crystal; symmetry; case; method; remark; result; observed
MgBiO3; R-3; +2% biaxial strain in the (10-10) plane; LDA; -; V/N 14 Å3/atom; -
β-Ga2O3; C2/m; -; PBEsol; -; low-frequency dielectric constant 12; static permittivity 10 (approximate)
ordered Sn0.5Ge0.5O2; #14; -; LDA; -; V/N 10 Å3/atom; -
Ba3 O9 Sn1 Zr2; #164; -; HISS+SOC; -; computed Eg^dir 6.526 eV; -
Ru1 Ta2; #123; -; r2SCAN; without LO-TO splitting; highest phonon wavenumber at q = 0 (without LO–TO splitting) 200 cm^-1; -
N1 P3 Sr4; #8; -; r2SCAN; doubtful: the cell and its end members may not have kept one structure; formation energy referenced to the C2/m phases of SrN and SrP 14.33 meV per atom; -
Al1 Ga3 P3 Sb1; #38; -; r²SCAN0; doubtful: differences from other cells or methods may come from unequal k-meshes, smearings or other settings; computed band gap 1.9 eV; -
ordered Sr1.5Ca0.5Zn; #123; -; r²SCAN+D4; -; density of states within about 0.2 eV of the Fermi energy 0.822 states/eV per atom; -
Ta2CO; P-3m1; -; LDA; -; V/N 11 Å3/atom; -
cubic aluminium nitride; #216; (001) plane strained biaxially by -1.5%; WC; -; "strain energy per atom 4.514 meV per atom; average in-plane stress (σxx + σyy)/2 (tensile > 0) -4.367 GPa"; -
CaScCu2Al2; P-3m1; -; HSE12; -; "density of states within about 0.2 eV of the Fermi energy 0.345 states/eV per atom; G_Hill 43.25 GPa; Hill-averaged Young's modulus 105.2 GPa; elastic constant C11 161.6 GPa; elastic constant C12 45.88 GPa; elastic constant C13 18.50 GPa"; -
Cd1 Mg2 Se4 Zn1; #8; (001) plane strained biaxially by -1.6%; MACE-MPA-0 (machine-learned potential); -; V/N 27 Å3/atom; -
Ni6CoSb; P-6m2; -; r2SCAN; -; formation energy 0.0 eV per atom; -
ordered In0.5Al0.5N; #156; (11-20) plane strained biaxially by -1%; OFR2; -; V/N 13 Å3/atom; -
Ir2 Ni1 Zr1; #123; -; HSE06; -; computed band gap 0.0 eV; -
Al1 Ga5 In1 P7; #160; -; PBEsol; -; "polycrystalline transverse sound velocity 3.442 km s⁻¹; Debye temperature from elastic wave velocities 413.4 K"; -
Ge1 Mg1 Pd1 Pt1; #47; -; MACE-MPA-0 (machine-learned potential); -; bulk elastic modulus 115 GPa; -
Hf1 P2 Sc1; #141; -; PBEsol; -; "density of states within about 0.2 eV of the Fermi energy 0.328 states/eV per atom; G_Hill 81.02 GPa; Hill-averaged Young's modulus 201.2 GPa; elastic constant C11 321.4 GPa; elastic constant C12 35.60 GPa; elastic constant C13 36.28 GPa"; -
Xe; Pm-3n; -; r²SCAN+D3(BJ); -; V/N 65 Å3/atom; -
Ca2SiF8; C2/m; -; DD-PBE0; -; computed Eg^dir 13.15 eV; -
Cs1 Cu1 K4 O2 Se1; #123; -; HSE06; -; computed Eg^dir 2.594 eV; -
C40 chromium disilicide; #180; (0001) plane strained biaxially by -2%; r2SCAN; -; computed Eg^dir 0.902 eV; unstrained CrSi2 (P6222): smallest direct gap 0.67 eV (optical absorption)
Ag2 Ni1 W1; #47; -; PBEsol; without LO-TO splitting; highest phonon wavenumber at q = 0 (without LO–TO splitting) 251 cm^-1; -
Zr4GaC2P; P-6m2; -; MS-PBEl; -; V/N 16 Å3/atom; -
Cu2Sc2STe3; C2; +0.5% biaxial strain in the (100) plane; LDA; -; computed band gap 0.0 eV; -
Ag1 Cs1 Se2 Zn1; #119; -; HSE03+SOC; -; ω_max(Γ) of the simulation cell 174.7 cm^-1; -
HfSn3S3Se5; P3m1; +0.5% uniaxial strain along [11-20]; HSE06+D3(BJ); -; V/N 23 Å3/atom; -
Cd3 Hg4 Se2 Te5; #160; -; PET-OMat-S (machine-learned potential); -; formation energy -0.3 eV per atom; -
Ga2AlAs3; I-4m2; -; GFN1-xTB (tight binding); -; V/N 23 Å3/atom; -
As2 In3 N1; #156; (10-10) plane strained biaxially by -2%; r2SCAN; -; min. optical phonon freq. at Γ (imag. as negative) 32.91 cm^-1; -
Rb2AgBiCl6 (rubidium silver bismuth chloride); #225; -; LDA; -; effective mass of electrons 0.35 mₑ; -
2H-tungsten disulphide; #194; +2% uniaxial deformation along [1-100]; LDA; -; computed Eg^dir 1.640 eV; unstrained WS2 (P63/mmc): smallest direct gap 2.0 eV (300 K, A exciton transition energy, exciton binding not added)